{"compound": "perovskite compound PbTiO3", "system": "P4mm phase, no external stress, a ≤ b ≤ c in pseudocubic notation", "method": "PBEsol on r²SCAN+rVV10 geometries", "remark": "not checked against measurements; functionals give different forms of the perovskite cell", "mean Born effective charge of Pb along a [e]": 3.73, "mean Born effective charge of Pb along b [e]": 3.73, "mean Born effective charge of Pb along c [e]": 3.44, "mean Born effective charge of Ti along a [e]": 6.06, "mean Born effective charge of Ti along b [e]": 6.06, "mean Born effective charge of Ti along c [e]": 5.13}